Computed values

When Zr substituting for Sn in NiAs-type IrSn (space group P63/mmc) (12.5% Zr) is calculated with HISS, the D(E) averaged from about 0.4 eV below to about 0.4 eV above E_F is 0.330 states/eV per atom.

When FrCuO (space group Cmcm, orthorhombic) is calculated with PET-MAD-S 1.6 (machine-learned potential), the cell volume per atom is 27.7 Å3/atom.

We ran vdW-DF3-opt2 on the (0001) surface plane of Hf6In2N (space group P-3m1, trigonal) (20.4 Å thin film) and found that its E_vac − E_F is 4.47 eV.

When Sn2Ge6Se3Te5 (space group Pm, monoclinic) is calculated with r²SCAN, the lattice parameter a is 4.453 Å, the unit-cell parameter b is 4.146 Å, the c-axis length is 24.45 Å and the angle β between the conventional lattice vectors a and c is 94.89 degrees.

When the (110) surface plane of Li2O (space group P4_2/mnm, tetragonal) (12.1 Å thin film) is calculated with HISS, the VBM depth below vacuum is 4.53 eV.

We ran PET-MAD-S 1.6 (machine-learned potential) on Si substituting for P (Si_P) in In4N2PAs (space group P3m1, trigonal) (substituted fraction x = 1/4) and found that its ΔE_sub is 1.74 eV.

When Rb2CaZn2Se2S2 (space group Cm, monoclinic) is calculated with r²SCAN, the cell volume per atom is 26.7 Å3/atom.

When a (100) thin film of Ag3Sn (thickness ≈ 9 Å, indexed as {11-20} in the underlying hexagonal cell, Au substituted for the outermost Ag) is calculated with GGA-PBEsol, the ⟨d_NN⟩ is 2.766 Å, the distance between the outermost atomic planes is 8.030 Å and the d_NN between a substituted site and the rest of the film is 2.641 Å.

When Ge substituting for Al (Ge_Al) in gamma′-Ni3Al (space group Pm-3m, cubic) (25% Ge doping) is calculated with GGA-PBEsol, the lattice parameter a is 3.521 Å, the mean distance between the dopant and its 12 nearest neighbours is 2.489 Å and the volumetric strain based on volume per atom is 0.119 %.

We ran HSE on a neutral Al vacancy defect (Vac_Al) (4-fold site) in Ba2Au2Al6Si3 (space group I4mm, tetragonal) (26-atom host supercell) and found that its D(E) averaged from about 0.4 eV below to about 0.4 eV above E_F is 0.217 states/eV per atom.

We ran LDA on the (100) surface plane of BiSO (space group I4/mmm, tetragonal) (5.9 Å thin film) and found that its theoretical band gap is 0.00 eV.

When Mn2FeCo7 (space group P1, triclinic) is calculated with BEEF-vdW (remark: doubtful: it includes the strain energy of another functional's geometry), the mixing energy relative to MnFe4 and MnCo4 in the C2/m structure is -18.74 meV atom⁻¹.